DFT results

With r²SCAN, we obtain for Zr2Pt2Zn (P4/mbm, tetragonal) a plasma frequency of 4.19 eV, a rms Fermi velocity of 4.57 ×10⁵ m/s, a resistivity times mean free path of 13.7 ×10⁻¹⁶ Ω m², a lowest plasma frequency of 3.45 eV, a highest plasma frequency of 5.38 eV and a resistivity times mean free path along best axis of 9.21 ×10⁻¹⁶ Ω m².
With r²SCAN, we obtain for Rh3Pb2S2 (R-3m) a plasma frequency of 2.74 eV, a rms Fermi velocity of 3.34 ×10⁵ m/s, a resistivity times mean free path of 23.0 ×10⁻¹⁶ Ω m², a lowest plasma frequency of 2.59 eV, a highest plasma frequency of 2.81 eV and a resistivity times mean free path along best axis of 21.5 ×10⁻¹⁶ Ω m².